crystal	system	functional	remark	result
lone Ti ad-atom on W(100)	-	r2SCAN+rVV10	this method missed its lab check on barriers; the slab's magnetism may be an artefact	E_d (hopping, easiest direction) 1.103 eV; activation energy for adatom hopping in the second easiest direction 1.244 eV
O3 adsorbed on fluorinated rutile GeO2(110) with 5.6 terminal and 5.6 bridging F per nm²	undissociated, 0.93 molecules/nm²	HSE06-D3//r2SCAN+rVV10	not checked against measurements; depends on the slab's thickness	adsorption energy (negative if bound) -0.19 eV
clean Ru(0001) surface	band of the C-H stretch of CH2 bonded to C and two Ru (the lower in wavenumber of 2 such; 2 modes per cell) at the reacting site after the step Et* → CH2=CH2* + H* (earlier: Et is adsorbed alone), 1.0 nm² supercell	r2SCAN+rVV10	such values missed their lab check in r2SCAN+rVV10; the product may have lower forms	intensity-weighted average harmonic wavenumber 2495 cm⁻¹; anharmonic wavenumber estimated from a Morse potential 2363 cm⁻¹; ν̃_harm with H replaced by ²H 1832 cm⁻¹
hydroxylated (-111) facet of m-HfO2 bearing 2.3 terminal and 2.3 bridging OH groups plus 2.3 adsorbed H2O per nm²	F atom (bonded to Hf of the surface; accepting an H bond from O) of reacted XeF2 (split into Xe (with no bond to the surface) and 2 × F (on Hf)), adsorbed at an areal density of 0.76/nm²	r2SCAN ΔSCF on r2SCAN+rVV10 geometries	its lab check passed, but had no case like this; other products may be lower	F 1s core ionization energy (relative to the vacuum level of the surface with no adsorbate, calibrated using one experimental peak) 688.45 eV